Calculated properties

When the titanium-boron pair (Ti_Si–B_Si) in β-silicon nitride (charge -1, atom: B with 4 N at 1.56 to 1.67 Å, part of the defect) is calculated with r²SCAN, the ground-state partial charge on boron from Bader analysis is 2.23 e.
When one impact of a neutral 25 eV Ar atom on Si(111) with a monolayer of Cl in on-top sites (one per top-layer Si) (normal incidence, aimed 0.1 Å from the highest Si atom, on a line passing 0.10 Å from an Cl 2.1 Å above the top and 0.10 Å from an Si at the top, slab at 0 K) is calculated with r2SCAN molecular dynamics (remark: not checked against measurements; one trajectory, not a mean), the number of the slab's bonds left broken between the atoms that remain, after relaxing is 5 and the number of bonds formed in the slab between the remaining atoms after relaxation is 6.